A Mn atom occupying an Al lattice site (site 4 of 4) in kyanite (Al₂SiO₅) (1/8 substitution) was studied in r2SCAN, where its net spin moment of the cell equals 4 μB and its largest spin moment on one atom equals 3.444 μB. Within r2SCAN, a S atom occupying a Br lattice site in K₃F₂Br in Immm, no. 71 (1/5 substitution) is found to have a net spin moment of the cell of 1 μB and a largest spin moment on one atom of 0.861 μB. A neutral missing Ir atom (next to 11 Ir and 1 Mn) in MnIr₈ in I4/mmm, no. 139 (27-atom host supercell) was studied in r2SCAN (remark: doubtful), where its net spin moment of the cell equals 4.922 μB. Within PBEsol, a Zn atom occupying a Li lattice site in LiFeTi₂O₆ in R3, no. 146 (1/4 substitution) (remark: not the ground state) is found to have a net spin moment of the cell of 19 μB and a largest spin moment on one atom of 3.733 μB. Within r2SCAN+D3(BJ)-ATM, a Ga atom occupying a Ti lattice site in BaAg₂TiF₈ in P2/m, no. 10 (1/4 substitution) is found to have a net spin moment of the cell of 1 μB and a largest spin moment on one atom of 0.118 μB. A Rh atom occupying a Si lattice site in orthorhombic SiS₂ (Rh doping level: 25%) was studied in PBEsol+SOC, where its net spin moment of the cell equals 0.983 μB, its largest spin moment on one atom equals 0.384 μB and its largest orbital moment on one atom, in size equals 0.002 μB. A neutral Li-on-Te antisite in Li₃HTeO₄ in P2₁/m, no. 11 (36-atom host supercell) was studied in mBEEF, where its net spin moment of the cell equals 3 μB and its largest spin moment on one atom equals 0.882 μB. A neutral missing As atom (4-fold site) in NaBe₄As₃ in R-3m, no. 166 (32-atom host supercell) was studied in BEEF-vdW, where its net spin moment of the cell equals 0.998 μB and its largest spin moment on one atom equals 0.163 μB. A B atom occupying a Ge lattice site in Sr₂GeO₄ in P2₁/c, no. 14 (1/4 substitution) was studied in r2SCAN, where its net spin moment of the cell equals 1 μB and its largest spin moment on one atom equals 0.499 μB. Within r2SCAN, a Se atom occupying a Br lattice site (site 4 of 5) in Y₆NiBr₁₀ in P-1, no. 2 (1/20 substitution) is found to have a net spin moment of the cell of 1 μB and a largest spin moment on one atom of 0.076 μB. A Cr atom occupying an Al lattice site in β-Al₂TiO₅ (Cr doping level: 25%) was studied in r2SCAN+rVV10, where its net spin moment of the cell equals 3 μB and its largest spin moment on one atom equals 2.457 μB. A Mg atom occupying a Cu lattice site in Ba₂CuO₂F in R-3m, no. 166 (1/7 substitution) was studied in PBEsol, where its net spin moment of the cell equals 1 μB and its largest spin moment on one atom equals 0.040 μB.